Computed values

Within DFT (r2SCAN), a neutral O vacancy defect (next to 2 Cd and 4 Mg) in Mg2CdZnO4 (P4/mmm, #123) (32-atom host supercell, chemical potentials taken from the elemental phases) is found to have an E_f of 4.48 eV.
Within SevenNet-l3i5 (machine-learned potential), a (11-20)-oriented Ga2AlN3 surface (P3m1, #156) (6.4 Å thick layer) is found to have a surface energy per unit area of 1.84 J/m².
A Mn atom occupying a Cu lattice site in CuBiOTe (P4/nmm, #129) (site fraction 1/8) was studied in DFT (PBEsol), where its lattice parameter along the a axis equals 4.006 Å, its c lattice constant equals 9.592 Å, its ⟨d⟩ from the doped site to its 8 NNs equals 2.762 Å and its change in cell volume per atom equals 1.056 %.
A neutral Pb-on-Sb antisite defect in PbSb2O3S3 (Cm, #8) (27-atom host supercell, chemical potentials taken from the elemental phases) was studied in DFT (PBEsol), where its E_f equals 2.11 eV.
An In atom occupying a Pb lattice site in L12 NaPb3 (with 16.7% indium) was studied in DFT (PBEsol), where its lattice parameter along the a axis equals 4.817 Å, its ⟨d⟩ from the doped site to its 12 NNs equals 3.406 Å and its change in cell volume per atom equals -2.056 %.
Within optB88-vdW, ZrSnS2Se2 (Pm, #6) is found to have a density of states within about 0.2 eV of the Fermi energy of 0.175 states/eV per atom.
As measured, unstrained CdGa2Se4 (I-4) has a band gap of 2.43 eV (single crystal, photoelectric measurements). defect chalcopyrite cadmium gallium selenide (+3% biaxial strain in the (001) plane) was studied in DFT (r2SCAN), where its calculated widest DOS gap near the Fermi level EF equals 1.948 eV and its calculated electronic gap between occupied and empty levels equals 1.948 eV.
a (010)-oriented ordered GaAs0.6Sb0.4 surface (Cm, #8) (4.2 Å thick layer) was studied in PBE+D3(BJ), where its valence band maximum below the vacuum level equals 4.96 eV.
Within PET-MAD-S 1.6 (machine-learned potential), the (010) surface of Al4As3F3 (Cm) (7.9 Å film) is found to have a surface energy per unit area of 0.61 J/m².
Within PET-OMAD-S (machine-learned potential), ordered Hf0.5Zr0.5Si (Pmn21, #31) is found to have a softest optical mode frequency at q = 0 (negative if unstable) of 111.8 1/cm.
In4GaSbAs4 (Imm2, #44) was studied in DFT (PBEsol), where its formation energy equals -0.19 eV atom⁻¹.
W2MoSi6 (Fmmm, #69) was studied in DFT (PBE), where its lattice parameter along the a axis equals 4.562 Å, its b-axis lattice constant equals 7.868 Å, its c lattice constant equals 13.68 Å, its calculated density equals 8.548 g/cm³, its average nearest-neighbour interatomic distance equals 2.607 Å and its shortest nearest-neighbor distance equals 2.598 Å.
Within DFT (PBEsol), Ta2Nb3WC6 (C2/m, #12) is found to have a shortest nearest-neighbor distance of 2.190 Å.
A (11-20) film of LaCuO2 (about 8 Å thick, with In for the outermost La) was studied in PBEsol+D3(BJ), where its electron affinity χ equals 3.75 eV.
Within DFT (r2SCAN), a neutral H interstitial defect in anatase iridium oxide (O-rich limit, 30-atom supercell) is found to have an E_f of -0.25 eV.
Within DFT (PBEsol), Sc2In2AlN5 (C2/m, #12) is found to have a calculated widest DOS gap near the Fermi level EF of 1.495 eV and a calculated electronic gap between occupied and empty levels of 1.495 eV.
Within DFT (r2SCAN), a neutral S vacancy defect in HfZrO3S (Pmm2, #25) (24-atom host supercell) is found to have a calculated widest DOS gap near the Fermi level EF of 1.710 eV and a calculated electronic gap between occupied and empty levels of 0.954 eV.
Within DFT (PBE), a (110)-oriented IrPd surface (P4/mmm, #123) (5.8 Å thick layer) is found to have a calculated band gap Eg of 0.00 eV.
Within DFT-LDA, a Pb atom occupying a Sb lattice site (site 2 of 2) in a sheet of GST124 (with 25% lead) (remark: doubtful) is found to have a WF of 5.17 eV.
Zr2Sc2InGa (P-6m2) was studied in DFT-LDA, where its formation energy equals -0.35 eV atom⁻¹.
The (11-20) surface of Ga5P3As2 (R3m) (3.9 Å film) was studied in DFT-LDA, where its electron affinity χ equals 3.89 eV.
Within DFT-LDA, a (110)-oriented ordered Sc0.5Al0.5N surface (P4/mmm, #123) (19.3 Å thick layer) is found to have an electron affinity χ of 3.02 eV.
a (110)-oriented thortveitite-type cadmium pyrovanadate surface (5.5 Å thick layer) was studied in TPSS, where its valence band maximum below the vacuum level equals 7.26 eV.
Within DFT (PBE), a (11-20)-oriented ZrMoN2 surface (P-6m2, #187) (6.0 Å thick layer) is found to have a density of states within about 0.2 eV of the Fermi energy of 0.917 states/eV per atom.
A neutral Zn-on-Mg antisite defect in Mg2ZnO3 (Immm, #71) (+1.5% equibiaxial strain in (001) ∥ cubic {110}, supercell size: 30 atoms, pure elemental reservoirs) was studied in MACE-MPA-0 (machine-learned potential), where its E_f equals 2.80 eV.
Within MACE-MPA-0 (machine-learned potential), Y2TaNbO8 (P2, #3) is found to have a bulk modulus B0 of 138 GPa.
Experimentally, SnS2 (P-3m1) has an electron affinity of 4.16 eV (single crystal, 300 K, slight surface contamination, possible band bending, XPS and IPES). Within PBE+D3(BJ), a sheet of 4H-SnS2 (P63mc) (1 layer) is found to have an electron affinity χ of 5.18 eV.
a (100)-oriented ThPt2Si2 surface (P4/nmm, #129) (6.4 Å thick layer) was studied in DFT (r2SCAN), where its surface energy per unit area equals 1.57 J/m².
Within vdW-DF-C09, a (001) film of RbBr (about 10 Å thick, with Cs for the outermost Rb) is found to have a valence band maximum below the vacuum level of 5.14 eV.
Within DFT (PBE), Ta3Al3C5 (Cm, #8) (remark: doubtful: it includes the strain energy of another functional's geometry) is found to have a formation energy of -0.13 eV atom⁻¹.
Ga substituting for Zn in MgZnSn2O6 (R3) (1 in 4) was studied in PBEsol+D3 (remark: doubtful: it includes the strain energy of another functional's geometry), where its substitution energy E_sub equals 0.16 eV.
A neutral Fe vacancy in rhombohedral BiFeO3 (R3c) (30-atom cell, from the pure elements) was studied in DFT (PBE), where its E_f equals 2.90 eV.